Relaxed structures from a DFT study of these cases:
- a regular As-As bond with added H near the interface of Al2O3 on As-terminated In0.5Ga0.5As(001)
- a regular As-As bond near the interface of Al2O3 on As-terminated In0.5Ga0.5As(001)

They can include metastable forms and reference structures, such as a clean host or a free molecule. Learned potentials proposed many of the starting structures, and made any amorphous part.

A periodic cell (Al58As56Ga24H5In24O81, charge +2, net moment 1 μB), relaxed in r2SCAN:
248
Lattice="11.849 0 0 0 11.7451 0 -0.5169 -0.4714 31.2563" pbc="T T T"
As 8.118 2.264 0.146
As 4.227 4.813 0.194
H 5.354 5.834 0.315
As 0.654 6.603 0.278
As 7.83 7.405 0.274
As 0.98 0.878 0.363
As 10.652 4.926 0.396
As 10.966 10.986 0.57
As 3.449 9.384 0.684
In 5.822 8.769 1.536
Ga 8.823 0.296 1.642
In 11.729 2.946 1.746
In 5.765 3.065 1.667
Ga 2.655 5.888 1.779
In -0.004 8.722 1.764
Ga 2.729 11.443 1.776
Ga 8.951 5.912 1.869
As 7.482 10.315 2.944
As 4.168 1.39 2.981
As 7.428 4.43 3.181
As 4.233 7.272 3.178
As 10.148 1.54 3.285
As 1.52 4.296 3.252
As 10.158 7.448 3.324
As 1.443 10.148 3.415
In 5.825 -0.034 4.506
Ga 2.902 2.831 4.657
Ga 8.728 2.949 4.719
In 5.759 5.807 4.708
In 11.744 5.828 4.691
Ga 2.927 8.71 4.739
Ga 8.722 8.884 4.667
In 11.678 -0.046 4.757
As 1.505 1.415 6.13
As 7.358 1.413 6.089
As 7.365 7.355 6.093
As 4.275 10.265 6.096
As 4.215 4.282 6.158
As 10.111 4.399 6.154
As 1.499 7.272 6.159
As 10.074 10.246 6.194
Ga 2.866 -0.066 7.597
Ga 8.708 -0.027 7.615
In -0.122 2.89 7.599
Ga 2.822 5.769 7.601
Ga 8.727 5.881 7.593
In 11.713 8.735 7.627
In 5.796 8.783 7.638
In 5.799 2.837 7.656
As 10.107 1.415 9.038
As 4.18 7.254 9.031
As 4.195 1.375 9.111
As 1.456 4.349 9.08
As 7.379 4.382 9.058
As 10.087 7.293 9.093
As 1.48 10.22 9.055
As 7.385 10.253 9.1
In -0.149 -0.063 10.522
Ga 2.814 2.869 10.538
Ga 8.755 2.895 10.5
Ga 2.81 8.69 10.516
In 5.795 -0.072 10.623
In 5.735 5.802 10.559
In 11.653 5.773 10.556
Ga 8.736 8.782 10.574
As 1.414 1.442 11.98
As 7.407 1.478 12.007
As 4.161 4.306 12.043
As 10.099 4.268 12.039
As 1.402 7.246 11.983
As 7.338 7.286 11.995
As 4.209 10.104 11.983
As 10.127 10.235 12.032
Ga 2.811 -0.108 13.292
Ga 8.674 5.763 13.403
Ga 8.791 0.037 13.471
Ga 2.696 5.733 13.463
In -0.158 8.708 13.508
In -0.153 2.836 13.594
In 5.817 2.895 13.552
In 5.774 8.684 13.593
As 4.153 1.294 14.772
As 1.458 10.3 14.817
As 4.027 7.16 14.925
As 9.994 7.189 14.866
As 7.44 10.318 14.873
As 10.144 1.383 15.139
As 1.405 4.303 15.114
As 7.333 4.467 15.054
In 5.635 -0.168 16.346
Ga 8.804 8.828 16.311
Ga 2.866 8.893 16.274
Ga 2.79 2.578 16.383
Ga 8.704 2.962 16.456
In 11.538 5.816 16.478
In -0.076 -0.197 16.608
In 5.518 5.752 16.577
As 0.778 8.001 17.497
As 6.597 8.003 17.498
H 8.417 0.357 17.729
As 7.309 1.395 17.741
As 2.134 0.64 17.774
As 4.549 3.539 17.761
As 10.668 9.496 17.93
As 4.692 9.64 17.862
As 9.986 4.506 18.216
H 1.114 7.718 18.948
Al 2.969 3.909 19.445
O 9.552 -0.285 19.746
Al -0.201 3.703 19.842
O 1.37 4.618 19.768
O 6.835 5.87 19.8
Al 8.597 5.685 19.924
Al 6.878 7.812 19.893
O -0.048 1.912 19.964
Al 1.532 1.011 20.074
Al 7.399 1.722 20.17
O 6.893 9.568 20.225
O 4.426 0.293 20.368
O 8.745 7.454 20.361
Al 10.345 1.018 20.487
O 9.079 2.303 20.491
Al 8.273 10.637 20.521
O 3.771 5.107 20.589
Al 5.558 10.765 20.613
O 2.681 2.453 20.731
O 6.018 2.755 20.715
Al 4.439 1.903 20.807
Al 5.427 5.704 20.847
O 7.059 0.14 20.923
Al 2.093 5.774 21.079
O 5.408 7.468 21.081
O 1.12 -0.175 21.274
O 2.601 7.447 21.484
O 11.101 3.825 21.571
O 8.691 4.937 21.56
O 0.357 6.347 21.628
Al 9.822 8.206 21.616
O -0.33 8.842 21.872
O 9.102 9.825 21.867
Al 9.284 3.307 21.965
Al 4.12 8.253 22.043
O 4.704 9.974 22.049
O 10.436 0.719 22.277
O 6.183 5.096 22.384
Al 0.647 10.346 22.358
O 4.365 2.584 22.549
Al 6.123 3.302 22.462
O 1.903 4.638 22.519
Al 1.04 7.787 22.456
O 7.745 2.534 22.611
Al 0.124 4.943 22.624
Al 2.626 3.065 22.726
Al 7.851 5.883 22.857
O 9.243 7.129 22.941
O 1.884 9.334 23.096
Al 9.712 10.802 23.194
Al 11.301 1.801 23.38
O 1.176 2.248 23.437
O 10.038 3.012 23.637
Al 4.786 10.917 23.602
O 5.886 0.702 23.765
O 4.071 7.66 23.763
O 11.405 10.745 23.794
O 8.444 -0.039 23.972
Al 7.484 1.431 23.954
O 3.53 0.448 24.158
O 7.045 7.057 24.177
O 1.19 7.219 24.174
O 6.08 3.13 24.326
O 8.245 4.855 24.324
O 11.421 5.138 24.319
Al 4.627 1.891 24.436
O 6.113 9.965 24.425
Al 8.751 7.69 24.555
Al 2.552 8.49 24.602
O 9.022 9.403 24.56
O 3.179 3.24 24.652
Al 9.886 4.353 24.812
Al 5.389 7.167 24.81
O 3.73 9.896 24.901
Al 7.698 10.444 25.01
Al 6.667 4.591 25.116
O -0.354 1.419 25.178
Al 1.501 2.386 25.259
O 5.119 5.451 25.33
Al -0.201 -0.377 25.408
Al 0.796 5.955 25.402
Al 2.965 -0.369 25.684
O 8.037 1.691 25.693
Al 3.604 4.56 25.818
O 9.521 6.878 25.866
O 2.474 5.845 25.995
Al 5.29 9.843 26.045
O 1.287 10.686 25.992
O 2.405 1.253 26.295
Al 9.787 1.611 26.311
O 4.994 1.922 26.276
O 9.895 3.509 26.33
O 0.962 3.694 26.263
O 10.203 -0.204 26.422
O 5.396 8.07 26.353
O 2.174 8.345 26.371
Al 6.672 2.254 26.676
O 7.035 10.405 26.65
O 6.935 4.045 26.76
O 4.308 11.07 26.929
O 0.199 6.522 27.077
Al 10.476 7.446 27.174
O 11.086 9.102 27.281
Al 1.067 9.438 27.376
Al 3.551 1.934 27.508
O 3.462 3.749 27.466
Al 2.264 6.892 27.534
Al 1.225 3.637 28.005
Al 10.479 10.675 27.959
Al 9.912 3.617 28.085
Al 5.303 7.558 28.07
O 9.736 1.868 28.159
O 3.988 6.397 28.215
O 7.061 1.823 28.312
Al 6.85 4.749 28.375
O 6.779 6.506 28.415
Al 7.508 10.241 28.368
O 0.311 11.008 28.427
O 8.266 8.709 28.492
O 1.795 2.033 28.649
O -0.403 4.143 28.652
O 1.798 5.289 28.678
O 1.722 8.309 28.707
Al 4.614 11.15 28.701
O 8.978 11.212 28.748
O 10.076 6.699 28.757
O 4.578 9.007 28.783
O 4.446 1.281 28.911
O 8.519 4.368 28.947
Al 3.731 4.788 28.975
Al -0.045 5.862 29.039
O 5.512 3.93 29.15
Al 8.448 1.101 29.179
O 2.844 10.956 29.201
O 6.26 11.032 29.232
Al 1.43 0.362 29.28
Al 8.346 7.198 29.264
Al 5.825 2.151 29.588
Al 2.994 9.176 29.617
H 8.858 4.454 29.917
H 10.246 10.083 30.393

A periodic cell (Al58As56Ga24H5In24O81, charge +2, net moment 1 μB), relaxed in r2SCAN:
248
Lattice="11.849 0 0 0 11.7451 0 -0.5169 -0.4714 31.2563" pbc="T T T"
As 8.031 2.264 0.19
As 4.173 4.708 0.185
As 7.794 7.21 0.24
H 5.319 5.703 0.328
As 1.065 0.865 0.383
As 10.705 4.862 0.399
As 11.001 11.01 0.447
As 0.734 6.524 0.493
As 3.527 9.319 0.615
In 5.871 8.646 1.522
Ga 8.788 0.271 1.668
In 5.755 2.955 1.692
In 11.765 2.914 1.773
In 11.801 8.713 1.763
Ga 2.785 11.35 1.758
Ga 2.716 5.769 1.906
Ga 8.946 5.796 1.858
As 7.49 10.239 2.938
As 4.163 1.312 3.012
As 7.422 4.343 3.198
As 4.276 7.213 3.208
As 10.178 1.474 3.279
As 1.537 4.204 3.341
As 10.132 7.383 3.301
As 1.46 10.091 3.389
In 5.842 11.639 4.514
Ga 2.922 2.743 4.716
Ga 8.729 2.871 4.724
In 5.788 5.74 4.739
In 11.738 5.79 4.692
Ga 2.927 8.641 4.74
Ga 8.733 8.819 4.675
In 11.703 11.63 4.759
As 7.37 1.34 6.101
As 10.113 4.341 6.15
As 7.38 7.3 6.116
As 4.276 10.201 6.097
As 1.508 1.34 6.165
As 4.238 4.219 6.185
As 1.505 7.213 6.168
As 10.092 10.184 6.196
Ga 8.729 -0.09 7.624
In -0.118 2.842 7.608
Ga 2.835 5.712 7.612
Ga 8.742 5.821 7.607
In -0.122 8.68 7.641
In 5.801 8.727 7.649
Ga 2.878 11.61 7.619
In 5.824 2.775 7.676
As 10.118 1.363 9.047
As 4.189 7.2 9.044
As 4.21 1.317 9.124
As 1.465 4.295 9.09
As 7.395 4.328 9.075
As 10.101 7.238 9.105
As 1.491 10.16 9.078
As 7.395 10.198 9.107
In -0.134 -0.108 10.534
Ga 2.829 2.818 10.548
Ga 8.772 2.845 10.515
Ga 2.825 8.635 10.536
In 5.812 -0.124 10.636
In 11.67 5.723 10.571
In 5.749 5.752 10.57
Ga 8.747 8.73 10.583
As 1.429 1.397 11.993
As 7.419 1.434 12.02
As 1.416 7.196 12.002
As 7.347 7.24 12.005
As 4.223 10.056 11.998
As 10.137 10.192 12.04
As 10.115 4.221 12.053
As 4.172 4.261 12.055
Ga 2.827 -0.151 13.305
Ga 8.689 5.724 13.409
Ga 8.806 -0.002 13.481
Ga 2.712 5.688 13.483
In -0.144 8.671 13.516
In -0.132 2.796 13.608
In 5.83 2.854 13.562
In 5.788 8.639 13.608
As 4.166 1.258 14.786
As 1.466 10.265 14.828
As 4.04 7.12 14.946
As 10.005 7.153 14.87
As 7.454 10.279 14.881
As 10.158 1.349 15.149
As 1.422 4.261 15.136
As 7.344 4.434 15.06
Ga 8.821 8.793 16.318
Ga 2.875 8.861 16.286
In 5.654 -0.203 16.353
Ga 2.802 2.529 16.406
Ga 8.721 2.938 16.459
In 11.553 5.79 16.483
In -0.067 -0.23 16.623
In 5.542 5.719 16.596
As 0.784 7.975 17.506
As 6.612 7.979 17.509
H 8.44 0.331 17.734
As 7.332 1.368 17.742
As 2.14 0.599 17.795
As 4.565 3.504 17.782
As 10.672 9.466 17.94
As 4.701 9.616 17.873
As 9.984 4.511 18.227
H 1.116 7.685 18.957
Al 2.978 3.939 19.436
O 9.577 -0.284 19.758
Al -0.197 3.723 19.848
O 1.376 4.643 19.751
O 6.855 5.877 19.822
Al 8.615 5.697 19.947
Al 6.893 7.826 19.905
O -0.039 1.935 19.962
Al 1.543 1.041 20.083
Al 7.432 1.73 20.163
O 6.906 9.59 20.211
O 4.462 0.347 20.339
O 8.745 7.468 20.41
Al 10.368 1.023 20.494
O 9.102 2.309 20.513
Al 8.287 10.651 20.527
O 3.788 5.14 20.577
Al 5.575 10.803 20.586
O 2.698 2.493 20.708
O 6.076 2.787 20.709
Al 4.473 1.966 20.754
O 7.079 0.157 20.926
Al 5.448 5.722 20.869
Al 2.097 5.819 21.041
O 5.424 7.489 21.082
O 1.093 -0.124 21.29
O 2.598 7.504 21.405
O 11.117 3.832 21.585
O 8.727 4.944 21.581
O 0.349 6.381 21.583
Al 9.807 8.238 21.662
O -0.348 8.887 21.854
O 9.077 9.856 21.907
Al 9.304 3.305 21.997
Al 4.114 8.304 21.983
O 4.706 10.021 22.013
O 10.442 0.716 22.29
O 6.224 5.113 22.409
Al 1.044 7.84 22.375
Al 0.612 10.391 22.365
O 4.394 2.644 22.512
Al 6.162 3.309 22.458
O 1.926 4.719 22.497
O 7.774 2.529 22.649
Al 0.136 4.983 22.604
Al 2.654 3.14 22.685
Al 7.911 5.889 22.881
O 9.255 7.157 23
O 1.888 9.389 23.035
Al 9.699 10.853 23.216
Al 11.355 1.823 23.342
O 1.201 2.341 23.339
Al 4.764 10.972 23.565
O 10.062 2.988 23.669
O 4.066 7.72 23.697
O 5.866 0.735 23.757
O 11.376 10.731 23.834
Al 7.455 1.456 24.012
O 8.44 -0.015 24.061
O 3.504 0.509 24.113
O 1.214 7.266 24.073
O 7.049 7.014 24.245
O 6.107 3.143 24.326
O 8.308 4.858 24.348
O 11.41 5.166 24.299
Al 4.604 1.945 24.404
O 6.085 10.006 24.407
Al 2.553 8.542 24.53
O 3.174 3.275 24.605
Al 8.765 7.68 24.64
O 9.013 9.401 24.585
Al 5.345 7.168 24.758
Al 9.93 4.297 24.869
O 3.712 9.966 24.859
Al 6.66 4.673 25.045
Al 7.668 10.401 24.999
O -0.177 1.425 25.082
Al 1.479 2.397 25.202
O 5.069 5.465 25.238
Al 0.819 6.03 25.293
Al -0.173 -0.297 25.406
Al 2.976 -0.291 25.655
O 7.916 1.654 25.814
Al 3.578 4.589 25.774
O 2.474 5.887 25.927
O 9.494 6.963 26.02
Al 5.23 9.833 25.996
O 1.308 10.748 25.98
O 0.943 3.7 26.228
O 2.401 1.302 26.281
O 4.911 1.98 26.25
O 5.26 8.073 26.285
O 2.202 8.409 26.291
O 9.859 3.484 26.433
O 10.299 -0.032 26.546
Al 9.603 1.695 26.515
Al 6.544 2.381 26.691
O 6.832 4.132 26.693
O 7.047 10.19 26.667
O 0.3 6.655 26.886
O 4.361 11.13 26.891
Al 10.615 7.46 27.232
O 11.153 9.171 27.302
Al 1.152 9.497 27.32
O 3.444 3.848 27.44
H 8.761 -0.365 27.52
Al 3.479 2.046 27.496
Al 2.146 6.951 27.453
Al 1.093 3.658 27.967
Al 5.208 7.586 28.003
Al 10.663 10.704 28.038
O 3.826 6.528 28.238
O 9.342 1.908 28.313
Al 9.675 3.701 28.272
Al 6.766 4.863 28.288
O 6.635 6.602 28.313
O 6.82 2.121 28.392
Al 7.388 9.922 28.397
O 0.452 11.078 28.452
O 8.889 11.127 28.462
Al 4.705 -0.416 28.644
O 1.792 2.102 28.632
O 1.828 8.445 28.645
O 11.335 4.084 28.678
O 1.668 5.288 28.701
O 8.454 4.88 28.771
O 10.313 6.745 28.844
O 8.294 8.548 28.78
O 4.797 9.16 28.751
O 4.403 1.404 28.909
Al 3.601 4.9 28.958
O 5.388 4.183 29.148
O 6.479 11.288 29.069
Al 7.894 0.958 29.2
Al 8.412 6.835 29.177
O 2.984 11.045 29.223
Al 1.544 0.434 29.32
Al -0.109 5.701 29.373
Al 3.125 9.26 29.568
Al 5.6 2.473 29.691
H 10.383 10.123 30.221

A periodic cell (Al58As56Ga24H5In24O81, charge +2, net moment 1 μB), relaxed in r2SCAN:
248
Lattice="11.849 0 0 0 11.7451 0 -0.5169 -0.4714 31.2563" pbc="T T T"
As 7.944 2.063 0.223
As 4.13 4.712 0.185
As 8.104 7.727 0.244
H 0.205 11.739 0.161
As 1.27 1.06 0.331
As 10.605 4.842 0.381
H 5.234 5.738 0.392
As 0.647 6.486 0.451
As 3.477 9.358 0.625
As 9.577 9.687 0.629
In 5.801 8.696 1.547
In 5.736 2.963 1.65
Ga 8.465 -0.013 1.708
In 11.644 2.861 1.729
Ga 2.785 11.42 1.74
Ga 2.602 5.715 1.865
Ga 8.985 5.95 1.864
In 11.68 8.579 1.863
As 4.155 1.335 3.045
As 10.03 1.325 3.132
As 7.379 4.425 3.11
As 4.162 7.186 3.159
As 7.235 10.167 3.207
As 1.43 4.143 3.319
As 1.363 10.126 3.298
As 10.131 7.287 3.515
Ga 8.67 2.842 4.589
Ga 2.844 2.729 4.698
In 5.708 5.731 4.69
Ga 2.804 8.636 4.672
In 11.588 11.618 4.703
In 5.673 11.661 4.67
In 11.717 5.663 4.8
Ga 8.648 8.76 4.767
As 1.42 1.302 6.137
As 7.323 1.372 6.093
As 4.114 10.156 6.136
As 4.169 4.216 6.164
As 10.017 4.234 6.156
As 1.453 7.2 6.175
As 7.277 7.237 6.154
As 10.027 10.183 6.213
Ga 8.667 -0.077 7.623
In 11.667 2.789 7.612
Ga 2.791 5.711 7.615
Ga 8.662 5.758 7.607
In 11.66 8.665 7.632
Ga 2.758 11.589 7.64
In 5.758 2.782 7.663
In 5.709 8.71 7.651
As 4.139 1.308 9.1
As 10.06 1.339 9.074
As 1.407 4.276 9.069
As 7.326 4.299 9.098
As 4.131 7.182 9.069
As 10.034 7.205 9.08
As 1.404 10.131 9.103
As 7.325 10.187 9.084
Ga 2.774 2.809 10.543
Ga 8.719 2.829 10.533
In 5.75 -0.126 10.619
In 11.649 -0.129 10.564
In 5.696 5.743 10.594
In 11.615 5.712 10.558
Ga 2.764 8.626 10.554
Ga 8.683 8.711 10.563
As 1.382 1.385 11.989
As 7.368 1.409 12.014
As 10.074 4.211 12.049
As 1.367 7.17 12.001
As 7.307 7.228 12.006
As 4.18 10.046 11.99
As 10.071 10.16 12.037
As 4.12 4.241 12.055
Ga 2.792 -0.153 13.307
Ga 8.655 5.715 13.417
Ga 8.758 -0.015 13.49
Ga 2.668 5.67 13.497
In -0.199 8.658 13.52
In -0.169 2.792 13.611
In 5.799 2.846 13.566
In 5.749 8.64 13.609
As 4.145 1.244 14.777
As 1.443 10.236 14.81
As 4.011 7.108 14.928
As 9.975 7.137 14.873
As 7.417 10.268 14.884
As 10.129 1.333 15.139
As 1.386 4.249 15.137
As 7.323 4.415 15.054
Ga 2.857 8.848 16.279
Ga 8.78 8.778 16.316
In 5.623 -0.203 16.375
Ga 2.786 2.523 16.396
Ga 8.704 2.927 16.476
In 11.526 5.783 16.493
In -0.095 -0.239 16.623
In 5.515 5.712 16.583
As 0.759 7.971 17.501
As 6.585 7.967 17.498
H 8.422 0.316 17.724
As 4.564 3.504 17.74
As 2.128 0.579 17.759
As 7.319 1.358 17.759
As 10.643 9.458 17.923
As 4.67 9.591 17.855
As 9.988 4.497 18.23
H 1.084 7.691 18.955
Al 3.012 3.956 19.424
O 9.612 -0.249 19.719
O 1.408 4.665 19.73
Al -0.159 3.741 19.845
O 6.877 5.897 19.803
O 0.006 1.954 19.941
Al 6.921 7.847 19.895
Al 8.632 5.71 19.951
Al 1.583 1.054 20.065
Al 7.469 1.747 20.19
O 6.942 9.621 20.166
O 4.529 0.355 20.288
O 8.777 7.484 20.378
Al 10.41 1.044 20.478
O 9.144 2.331 20.5
O 3.823 5.166 20.541
Al 8.338 10.669 20.502
O 2.751 2.497 20.626
Al 5.636 10.829 20.616
Al 4.503 1.964 20.747
O 6.097 2.801 20.688
O 7.136 0.169 20.947
Al 5.476 5.752 20.859
Al 2.131 5.846 21.021
O 5.457 7.52 21.07
O 1.159 -0.122 21.265
O 2.635 7.522 21.394
O 11.152 3.862 21.571
O 8.746 4.958 21.578
O 0.385 6.394 21.579
Al 9.855 8.243 21.636
O -0.298 8.897 21.828
O 9.135 9.867 21.863
Al 9.342 3.323 21.992
Al 4.145 8.322 21.991
O 4.736 10.04 21.999
O 10.512 0.729 22.258
Al 6.183 3.335 22.441
O 6.245 5.135 22.388
Al 1.082 7.851 22.378
Al 0.665 10.402 22.351
O 4.416 2.653 22.483
O 1.987 4.764 22.48
O 7.797 2.551 22.617
Al 0.186 4.993 22.607
Al 2.715 3.2 22.721
Al 7.934 5.902 22.894
O 9.297 7.161 22.966
O 1.938 9.395 23.027
Al 9.75 10.847 23.198
Al 11.418 1.841 23.316
O 1.248 2.412 23.29
Al 4.795 10.976 23.562
O 5.897 0.743 23.729
O 10.103 2.992 23.653
O 4.109 7.721 23.7
O 11.427 10.728 23.808
O 8.483 0.017 23.99
Al 7.485 1.473 23.984
O 3.537 0.514 24.105
O 1.239 7.286 24.079
O 7.101 7.059 24.21
O 6.121 3.154 24.294
O -0.402 5.166 24.297
Al 4.644 1.942 24.405
O 8.322 4.854 24.357
O 6.136 10.002 24.351
Al 2.592 8.554 24.542
O 9.068 9.435 24.517
O 3.228 3.298 24.596
Al 8.82 7.714 24.6
Al 5.407 7.191 24.761
O 3.764 9.967 24.842
Al 9.961 4.291 24.87
Al 7.721 10.442 24.936
O -0.035 1.405 25.006
Al 6.688 4.636 25.077
Al 1.531 2.393 25.186
O 5.125 5.486 25.246
Al 0.827 6.059 25.308
Al -0.125 -0.287 25.382
Al 3.024 -0.297 25.658
O 7.915 1.663 25.78
Al 3.618 4.617 25.776
O 2.493 5.901 25.927
O 9.577 6.961 25.942
Al 5.324 9.849 25.969
O 1.352 10.759 25.98
O 4.954 1.966 26.237
O 0.989 3.698 26.212
O 2.462 1.307 26.27
O 5.337 8.092 26.3
O 2.235 8.431 26.305
O 9.873 3.455 26.423
O 10.327 0.025 26.469
Al 9.547 1.662 26.565
O 7.115 10.263 26.578
Al 6.573 2.332 26.725
O 6.831 4.095 26.727
O 0.31 6.682 26.91
O 4.421 11.112 26.864
Al 10.6 7.538 27.214
O 11.159 9.237 27.253
Al 1.144 9.526 27.327
O 3.529 3.856 27.425
Al 3.532 2.041 27.493
Al 2.173 6.972 27.451
Al 1.112 3.659 27.948
Al 5.228 7.618 28.029
Al 10.614 10.805 27.966
O 3.854 6.529 28.239
Al 7.687 10.022 28.241
O 9.388 1.927 28.343
Al 9.702 3.706 28.262
Al 6.768 4.836 28.323
O 6.904 2.028 28.4
O 6.606 6.573 28.409
O 8.397 8.47 28.373
O 0.422 11.118 28.457
O 1.855 2.134 28.596
Al 4.765 11.219 28.621
O 11.361 4.108 28.662
O 8.476 4.904 28.744
O 1.706 5.285 28.68
O 1.787 8.432 28.654
O 9.053 11.11 28.718
O 10.341 6.762 28.812
O 4.719 9.156 28.774
O 4.45 1.337 28.882
Al 3.636 4.888 28.946
O 6.552 11.184 28.997
Al 8.443 6.851 29.058
Al 8.007 0.813 29.167
O 5.432 4.097 29.203
O 2.979 11.033 29.16
Al 1.586 0.461 29.258
Al -0.062 5.751 29.275
Al 3.076 9.269 29.561
Al 5.674 2.352 29.666
H 9.466 9.418 30.449
